DFT results

| formula | symmetry | case | method | remark | softest optical mode frequency at q = 0 (negative if unstable) [cm^-1] |
|---|---|---|---|---|---|
| Cr2Cu3Ge | P63/mmc | - | SevenNet-0 (machine-learned potential) | not the ground state | 58.05 |
| orthorhombic HgBe2SeTe2 | C222, No. 21 | - | MACE-MPA-0 (machine-learned potential) | - | 10.18 |
| monoclinic Ga4As3F3 | Cm, No. 8 | - | SevenNet-0 (machine-learned potential) | - | 47.44 |
| monoclinic AlTa2Nb4 | C2/m, No. 12 | - | PET-OMat-S (machine-learned potential) | - | 83.89 |
| monoclinic PbAl2O4 | P21/m, No. 11 | - | SevenNet-l3i5+D3(BJ) (machine-learned potential) | - | 61.12 |
| orthorhombic Mg2Pb2S3Se | Cmm2, No. 35 | - | PBEsol | - | 34.16 |
| trigonal Y3AgCd2 | P-3m1, No. 164 | - | MACE-MPA-0 (machine-learned potential) | - | 47.20 |
| tetragonal MgRuPtIn | P4/mmm, No. 123 | - | SevenNet-0 (machine-learned potential) | doubtful: it relaxed to a cell whose proportions differ from the given one's by over 8% | 48.46 |
| tetragonal Ag5HCl4 | I4/mmm, No. 139 | - | PBEsol | - | -420.7 |
| rhombohedral ZnGa2SnO6 | R3, No. 146 | - | MACE-MPA-0 (machine-learned potential) | - | 122.3 |
| tetragonal BeCdSe2 | I-42d, No. 122 | - | PET-MAD-S 1.6 (machine-learned potential) | - | 62.68 |
| alpha-MnSO4 | - | (001) in-plane biaxial strain of -1.2% | PET-OMat-S (machine-learned potential) | - | 83.95 |
| monoclinic BaScLiTe3 | P21/m, No. 11 | - | PET-MAD-S 1.6+D3(BJ) (machine-learned potential) | - | 36.15 |
| orthorhombic Ta3SnC | Cmcm, No. 63 | - | PBEsol | - | 76.24 |
| monoclinic ZnTiGeO5 | C2/c, No. 15 | - | rigid-ion Morse (force field) | - | 36.43 |
| tetragonal Pd8CuAg | P4/m, No. 83 | - | MACE-MPA-0 (machine-learned potential) | - | 92.81 |
| Hf4Fe4Co2Rh2AlIn3 | Fmm2 | - | PET-OMat-S (machine-learned potential) | - | 96.58 |
| orthorhombic Au3AsO6 | Cmmm, No. 65 | - | SevenNet-l3i5 (machine-learned potential) | - | -297.6 |
| monoclinic C8H10N2O3 | Cc, No. 9 | external pressure of 8 GPa | PET-OMat-S+D3(BJ) (machine-learned potential) | - | 45.86 |
| orthorhombic MgCdNi4Ga2 | Cmmm, No. 65 | - | vdW-DF2 | - | 49.26 |
| monoclinic CsRbAu6Se4 | Cm, No. 8 | - | SevenNet-l3i5 (machine-learned potential) | - | 25.35 |
| trigonal Ti2SiMoC4 | P3m1, No. 156 | - | MACE-MPA-0 (machine-learned potential) | - | 75.98 |
| monoclinic C12H24MnN6O2S4 | P21/c, No. 14 | - | rVV10 | - | 40.74 |
| orthorhombic WMoPt2 | Cmmm, No. 65 | - | BEEF-vdW | - | 43.55 |